- reaction MoF6(g) + B2H6(g) → Mo(s) + 2 BF3(g) + 3 H2(g): r2SCAN+rVV10//rev-vdW-DF2 (remark: this method missed its lab check, putting depositions too far uphill) electronic reaction energy -4.89 eV, reaction free energy with each gas at 1 bar (200 °C) -6.96 eV, reaction free energy with each gas at 1 bar (300 °C) -7.33 eV, reaction free energy with each gas at 1 bar (400 °C) -7.70 eV
- reaction Ni(iPr-dad)2(g) + 3 SiH2I2(g) → NiSi2(s) + 2 CH3CN(g) + SiI2(g) + 5 C2H2(g) + 2 HCN(g) + 8 H2(g) + 4 HI(g), iPr-dad: 1,4-diisopropyl-1,4-diazabutadiene: RPBE//rev-vdW-DF2 (remark: this method missed its lab check, putting depositions too far uphill) electronic reaction energy 19.25 eV, reaction free energy with each gas at 1 bar (200 °C) 4.14 eV, reaction free energy with each gas at 1 bar (300 °C) 1.52 eV, reaction free energy with each gas at 1 bar (400 °C) -1.12 eV
- reaction Rh(EtCp)(cod)(g) + 0.9911 chd(g) → Rh(s) + 2.743 cyclo[C(CHCH3)CHCHCHCH](g) + 1.746 CH4(g), chd: 1,3-cyclohexadiene, cod: 1,5-cyclooctadiene: r2SCAN+rVV10//rev-vdW-DF2 (remark: this method missed its lab check, putting depositions too far uphill) electronic reaction energy 1.44 eV, reaction free energy with each gas at 1 bar (200 °C) -1.13 eV, reaction free energy with each gas at 1 bar (300 °C) -1.61 eV, reaction free energy with each gas at 1 bar (400 °C) -2.09 eV
- the reaction Ru(acac)2(CO)2(g) + 6 Zn(C2H5)2(g) → Ru(s) + 6 Zn(g) + 15 C2H4(g) + 6 CO(g) + 7 H2(g), acac: acetylacetonate: optB88-vdW//rev-vdW-DF2 (remark: this method missed its lab check, putting depositions too far uphill) electronic reaction energy 20.82 eV, reaction free energy with each gas at 1 bar (200 °C) 0.95 eV, reaction free energy with each gas at 1 bar (300 °C) -2.65 eV, reaction free energy with each gas at 1 bar (400 °C) -6.24 eV
- the reaction Ir(MeCp)(chd)(g) + 12 HCOOH(g) → Ir(s) + 24 CO(g) + 39/2 H2(g), chd: 1,3-cyclohexadiene: r2SCAN+rVV10//rev-vdW-DF2 (remark: this method missed its lab check, putting depositions too far uphill) electronic reaction energy 31.45 eV, reaction free energy with each gas at 1 bar (200 °C) 6.06 eV, reaction free energy with each gas at 1 bar (300 °C) 1.83 eV, reaction free energy with each gas at 1 bar (400 °C) -2.43 eV
- the reaction Co(CO)3(NO)(g) + HCHO(g) → Co(s) + CO2(g) + 3 CO(g) + H2(g) + 1/2 N2(g): RPBE//rev-vdW-DF2 (remark: this method missed its lab check, putting depositions too far uphill) electronic reaction energy -0.12 eV, reaction free energy with each gas at 1 bar (200 °C) -2.54 eV, reaction free energy with each gas at 1 bar (300 °C) -2.98 eV, reaction free energy with each gas at 1 bar (400 °C) -3.42 eV
- reaction Cu(hfac)(vtms)(g) + 3 Al(CH3)3(g) → CuAl2(s) + Al(hfac)(CH3)2(g) + vtms(g) + 7/3 CH3CCH(g) + 35/6 H2(g), hfac: hexafluoroacetylacetonate, vtms: vinyltrimethylsilane, SiC5H12: optB88-vdW//rev-vdW-DF2 (remark: this method missed its lab check, putting depositions too far uphill) electronic reaction energy 4.35 eV, reaction free energy with each gas at 1 bar (200 °C) 0.21 eV, reaction free energy with each gas at 1 bar (300 °C) -0.45 eV, reaction free energy with each gas at 1 bar (400 °C) -1.12 eV
- the reaction 3 IrH(PF3)4(g) + 5 SiH4(g) → Ir3Si5(s) + 12 PF3(g) + 23/2 H2(g): r2SCAN+rVV10//rev-vdW-DF2 (remark: this method missed its lab check, putting depositions too far uphill) electronic reaction energy 2.97 eV, reaction free energy with each gas at 1 bar (200 °C) -8.18 eV, reaction free energy with each gas at 1 bar (300 °C) -10.26 eV, reaction free energy with each gas at 1 bar (400 °C) -12.33 eV
- reaction Ti(CH3)2Cp2(g) + 3 [Al(CH3)2Cl]2(g) + 13/2 H2(g) → Al3Ti(s) + 3 Al(CH3)Cl2(g) + 2 CpH(g) + 11 CH4(g): optB88-vdW//rev-vdW-DF2 (remark: this method missed its lab check, putting depositions too far uphill) electronic reaction energy -1.87 eV, reaction free energy with each gas at 1 bar (200 °C) -4.61 eV, reaction free energy with each gas at 1 bar (300 °C) -5.32 eV, reaction free energy with each gas at 1 bar (400 °C) -5.99 eV
- deposition of MoSi$_{2}$(s) from MoCl$_{5}$(g) and 13/8 Si$_{2}$H$_{6}$(g), releasing 5/4 SiCl$_{4}$(g) and 39/8 H$_{2}$(g): r2SCAN+rVV10//rev-vdW-DF2 (remark: this method missed its lab check, putting depositions too far uphill) electronic reaction energy -5.42 eV, reaction free energy with each gas at 1 bar (200 °C) -7.01 eV, reaction free energy with each gas at 1 bar (300 °C) -7.30 eV, reaction free energy with each gas at 1 bar (400 °C) -7.60 eV
- reaction 11/2 AlH3(N(CH3)3)(g) + TaF5(g) → Al3Ta(s) + 5/2 AlHF2(g) + 11/2 N(CH3)3(g) + 7 H2(g): optB88-vdW//rev-vdW-DF2 (remark: this method missed its lab check, putting depositions too far uphill) electronic reaction energy -0.55 eV, reaction free energy with each gas at 1 bar (200 °C) -5.96 eV, reaction free energy with each gas at 1 bar (300 °C) -7.00 eV, reaction free energy with each gas at 1 bar (400 °C) -8.05 eV
- reaction 3 Al3Ti(s) + Ti(N(CH3)2)2Cl2(g) → 2/3 AlCl3(s) + 2 AlN(s) + 4 TiC(s) + 19/3 Al(s) + 6 H2(g): RPBE//rev-vdW-DF2 (remark: this method missed its lab check, putting depositions too far uphill) electronic reaction energy -2.84 eV, reaction free energy with each gas at 1 bar (200 °C) -6.40 eV, reaction free energy with each gas at 1 bar (300 °C) -6.86 eV, reaction free energy with each gas at 1 bar (400 °C) -7.34 eV
- the reaction RhH(PF3)4(g) + Al(CH3)3(g) → RhAl(s) + 4 PF3(g) + C2H6(g) + CH4(g): RPBE//rev-vdW-DF2 (remark: this method missed its lab check, putting depositions too far uphill) electronic reaction energy -1.86 eV, reaction free energy with each gas at 1 bar (200 °C) -4.45 eV, reaction free energy with each gas at 1 bar (300 °C) -4.97 eV, reaction free energy with each gas at 1 bar (400 °C) -5.47 eV
- reaction Ir(CH2CHCH2)3(g) + Al(CH3)3(g) → IrAl(s) + 6 C2H4(g): optB88-vdW//rev-vdW-DF2 (remark: this method missed its lab check, putting depositions too far uphill) electronic reaction energy -0.52 eV, reaction free energy with each gas at 1 bar (200 °C) -3.42 eV, reaction free energy with each gas at 1 bar (300 °C) -3.99 eV, reaction free energy with each gas at 1 bar (400 °C) -4.55 eV
- reaction 3 Rh(Me-amd)(CO)2(g) + 2 Si2H6(g) → Rh3Si4(s) + 3/2 CH3CHNCH3(g) + 3/2 CH3NCCH2(g) + 3 HCN(g) + 6 CO(g) + 9 H2(g), Me-amd: N,N'-dimethylacetamidinate: optB88-vdW//rev-vdW-DF2 (remark: this method missed its lab check, putting depositions too far uphill) electronic reaction energy 5.90 eV, reaction free energy with each gas at 1 bar (200 °C) -5.58 eV, reaction free energy with each gas at 1 bar (300 °C) -7.63 eV, reaction free energy with each gas at 1 bar (400 °C) -9.69 eV
- net deposition reaction WO$_{2}$Cl$_{2}$ (g) + 12 SiHCl$_{3}$ (g) -> WSi$_{2}$ (s) + 8 SiCl$_{4}$ (g) + 2 SiCl$_{3}$OH (g) + 5 H$_{2}$ (g): rev-vdW-DF2 (remark: this method missed its lab check, putting depositions too far uphill) electronic reaction energy -3.36 eV, reaction free energy with each gas at 1 bar (200 °C) -3.47 eV, reaction free energy with each gas at 1 bar (300 °C) -3.49 eV, reaction free energy with each gas at 1 bar (400 °C) -3.52 eV
- reaction CoCp(CO)2(g) + 4 SiH3Cl(g) → CoSi2(s) + 2 SiCl2(g) + 5/2 C2H2(g) + 2 CO(g) + 6 H2(g): r2SCAN+rVV10//rev-vdW-DF2 (remark: this method missed its lab check, putting depositions too far uphill) electronic reaction energy 8.90 eV, reaction free energy with each gas at 1 bar (200 °C) 3.51 eV, reaction free energy with each gas at 1 bar (300 °C) 2.51 eV, reaction free energy with each gas at 1 bar (400 °C) 1.51 eV
- reaction Rh(hfac)(CO)2(g) → RhF3(s) + 4 C(s) + CHF3(g) + 2 CO2(g), hfac: hexafluoroacetylacetonate: optB88-vdW//rev-vdW-DF2 (remark: this method missed its lab check, putting depositions too far uphill) electronic reaction energy -2.77 eV, reaction free energy with each gas at 1 bar (200 °C) -3.82 eV, reaction free energy with each gas at 1 bar (300 °C) -4.02 eV, reaction free energy with each gas at 1 bar (400 °C) -4.22 eV
- reaction 3/2 Ru(s) + O3(g) → 3/2 RuO2(s): rev-vdW-DF2 (remark: not checked against measurements) electronic reaction energy -6.59 eV, reaction free energy with each gas at 1 bar (200 °C) -5.51 eV, reaction free energy with each gas at 1 bar (300 °C) -5.30 eV, reaction free energy with each gas at 1 bar (400 °C) -5.09 eV
- reaction Ru(C6H6)(chd)(g) → Ru(s) + 17/2 C(s) + 7/2 CH4(g), chd: 1,3-cyclohexadiene: r2SCAN+rVV10//rev-vdW-DF2 (remark: this method missed its lab check, putting depositions too far uphill) electronic reaction energy -5.57 eV, reaction free energy with each gas at 1 bar (200 °C) -7.17 eV, reaction free energy with each gas at 1 bar (300 °C) -7.47 eV, reaction free energy with each gas at 1 bar (400 °C) -7.75 eV
- the reaction Ru(EtCp)2(g) + 3/2 SiH3Cl(g) → RuSi(s) + 2 cyclo[C(CHCH3)CHCHCHCH](g) + 1/2 SiHCl3(g) + 3 H2(g): optB88-vdW//rev-vdW-DF2 (remark: this method missed its lab check, putting depositions too far uphill) electronic reaction energy 1.10 eV, reaction free energy with each gas at 1 bar (200 °C) -1.30 eV, reaction free energy with each gas at 1 bar (300 °C) -1.73 eV, reaction free energy with each gas at 1 bar (400 °C) -2.15 eV
- the reaction 2 WOF4(g) + 3 SiHCl3(g) + 3 H2(g) → W(s) + WO2F2(g) + 3 SiF2(g) + 9 HCl(g): r2SCAN+rVV10//rev-vdW-DF2 (remark: this method missed its lab check, putting depositions too far uphill) electronic reaction energy 8.66 eV, reaction free energy with each gas at 1 bar (200 °C) 4.71 eV, reaction free energy with each gas at 1 bar (300 °C) 3.93 eV, reaction free energy with each gas at 1 bar (400 °C) 3.15 eV
- reaction Co(iPr-amd)2(g) + Al(C2H5)3(g) → CoAl(s) + 2 CH3CN(g) + 8 C2H4(g) + 2 HCN(g) + 9/2 H2(g), iPr-amd: N,N'-diisopropylacetamidinate: optB88-vdW//rev-vdW-DF2 (remark: this method missed its lab check, putting depositions too far uphill) electronic reaction energy 11.01 eV, reaction free energy with each gas at 1 bar (200 °C) -1.07 eV, reaction free energy with each gas at 1 bar (300 °C) -3.21 eV, reaction free energy with each gas at 1 bar (400 °C) -5.33 eV
- reaction Ti(CH3CH(CH3)O)4(g) + Si2Cl6(g) + H2(g) → TiSi2(s) + 4 CH3C(CH3)O(g) + 6 HCl(g): rev-vdW-DF2 (remark: this method missed its lab check, putting depositions too far uphill) electronic reaction energy 9.89 eV, reaction free energy with each gas at 1 bar (200 °C) 3.99 eV, reaction free energy with each gas at 1 bar (300 °C) 2.91 eV, reaction free energy with each gas at 1 bar (400 °C) 1.84 eV